DFT results

r2SCAN meta-GGA run on C at the Si site near the SiO2/polar 4H-SiC interfaces, model no. 3, 6.4 Å into the 4H-SiC from interface 2, the C face, (000-1), of 4H-SiC against SiO2, at a site bonded to 4 C, Fermi level at the VBM of 4H-SiC, against graphite and Si (remark: one site in one model; not checked against measurements) finished: formation energy of the defect with charge q = 0 = 4.01 eV
HSE06 on r2SCAN geometries run on a-InGaZnO (In:Ga:Zn = 1:3:6), O atom (bonded to 2 In and 2 Zn; 3.97 Å from the defect) at an O vacancy holding one H (charge -1; as H on metal; the missing O was bonded to 2 Ga and 2 Zn; nearest metals Zn at 1.8 Å, Zn at 2.2 Å, Ga at 2.7 Å, Ga at 3.1 Å and Ga at 3.4 Å) (remark: such values missed their lab check; a learned potential made the glass; it may ionize in a larger cell; metals trap two of the electrons, and in HSE06 such forms are almost never as stable as charge +1) finished: ¹⁷O C_Q = 2.46 MHz